Simulation summary

Compound & Space group & System & Method & Remark & Electron effective mass [mₑ] \\
\hline
Pb₆STe₅ & P3̄m1 & - & optPBE-vdW & doubtful & 0.14 \\
ordered BiOBr₀.₅I₀.₅ & P4mm & sheet, 1 ML & HSE06+D3(BJ) & - & 0.23 \\
Sr3As2 & P-3m1 & - & r2SCAN & doubtful: it relaxed to a cell whose proportions differ from the given one's by over 8% & 0.61 \\
KBiSSe & R3m & - & WC & - & 0.20 \\
BeZnSiGeAs₄ & I4̄ & - & PBEsol & - & 0.30 \\
AuGaBrI₃ & P1 & sheet, 1 ML & r2SCAN+D3(BJ) & - & 1.55 \\
W3Mo2S6Se4 & Cm & - & HISS & doubtful & 0.59 \\
ordered MgGe₀.₅Si₀.₅O₃ & P2₁/c & - & MS0 & - & 0.47 \\
LiFeHf₂O₆ & R3 & - & r2SCAN & doubtful & 4.85 \\
Ag₂TlAsS₄ & I222 & - & HISS & - & 0.96 \\
Bi5SbS3Te6 & Cm & sheet, 1 layer & r2SCAN+D3(BJ)+SOC & - & 0.36 \\
YLu₃W₄N₁₂ & C2 & - & optPBE-vdW & - & 1.36 \\
BaSr2Te3 & C2/c & - & LDA & doubtful & 0.36 \\
ordered Si₀.₅Ge₀.₅C & Pmn2₁ & - & N12 & - & 0.38 \\
CdAt2 & R-3m & sheet, 4 layers & LDA & - & 0.12 \\
ordered AlP₀.₄As₀.₆ & C2 & - & LDA & doubtful & 0.34 \\
Pb2Sn2SeTe3 & C2/m & - & optB86b-vdW & doubtful: the gap is so narrow that the bands may be inverted & 0.11 \\
ordered Sn₀.₂Ge₀.₈Se₀.₈Te₀.₂ & R3m & - & HISS & - & 0.21 \\
ordered Sn₀.₂₅Ge₀.₇₅Se₀.₃₇₅S₀.₁₂₅Te₀.₅ & Pm & - & PBEsol & doubtful: the gap is so narrow that the bands may be inverted & 0.17 \\
ordered In₀.₅Ga₀.₅SeTe & P1 & - & HSE06 & - & 0.24 \\
ordered Pb₂CdSe₂.₅Te₀.₅ & P3̄m1 & - & PBEsol & doubtful: the gap is so narrow that the bands may be inverted & 0.14 \\
ordered Ba₀.₅Sr₀.₅Se₀.₂₅Te₀.₇₅ & Cmmm & - & LAK & doubtful & 0.40 \\
YScIn2N4 & P21/m & - & SOGGA & - & 0.15 \\
B₆P₅N & P6̄2m & - & vdW-DF & - & 0.22 \\
Rb₆BiAsS₈ & P4̄3m & - & revTPSS & - & 0.89 \\
AlSiO₃ & P3̄1m & - & PBEsol & - & 1.06 \\
ordered MoSSe₀.₅Te₀.₅ & Pm & - & r2SCAN+D3(BJ) & - & 0.68 \\
MgCdHg3S5 & R3m & - & PBEsol+D3 & doubtful: the gap is so narrow that the bands may be inverted & 0.05 \\
Mg₂SnGe₂O₈ & C2/m & - & AK13 & - & 0.47 \\
Hf2SnSiO8 & Imm2 & - & r2SCAN & - & 0.44 \\
In2AlGaSe6 & P1 & - & r2SCAN & - & 0.19 \\
AgAuCdO₄ & P1̄ & - & PBEsol & doubtful & 1.24 \\